Computed values

Sn2SSe (P4/mmm) | rSCAN | E<sub>f</sub>: -0.40 eV atom⁻¹
VSn<sub>2</sub>Se<sub>6</sub> (P-31m) | r²SCAN (remark: not the ground state; doubtful) | calculated band gap E<sub>g</sub>: 0.00 eV
Cs<sub>2</sub>Cu<sub>2</sub>ZrTe<sub>4</sub> (C222), -1.5% (001) biaxial strain | GGA-PBEsol | mean atomic volume: 31.5 Å³/atom
MgZnO<sub>2</sub> (Pmmn) | GGA-PBEsol | frequency of the lowest Γ-point optical mode (negative values denote imaginary frequencies): 132.2 cm-1 | orientationally averaged electronic relative permittivity ε<sub>r</sub>,∞: 4.099 | long-wavelength index of refraction (isotropic average): 2.025